Q: What does r2SCAN+rVV10 give for the gold bismuth antimonide Au$_{4}$Bi$_{3}$Sb (#221)?
A: The mean Bader charge (Au) is -0.60 e, the mean Bader charge (Bi) is 0.63 e and the mean Bader charge (Sb) is 0.49 e.

Task: estimate the r²SCAN result for the calcium platinum nitride Ca$_{8}$PtN$_{4}$ (#216).
Answer: elastic constant (C11) 61.1 GPa, elastic constant (C12) 48.8 GPa and elastic constant (C44) 17.2 GPa

Q: What does r²SCAN give for the Ba-Mg-Ir-Ga compound BaMgIrGa$_{2}$ (#123)?
A: The shear modulus is 41.3 GPa, the Young's modulus is 104 GPa, the Poisson ratio is 0.27, the density is 6.92 g/cm³, the hydrostatic bulk modulus is 73.5 GPa and the universal anisotropy index is 2.5.

Q: What does r²SCAN give for the Y-Ru-In compound Y$_{2}$RuIn$_{8}$ (#123)?
A: The permittivity at 633 nm (ε1) is -5.7 and the permittivity at 633 nm (ε2) is 28.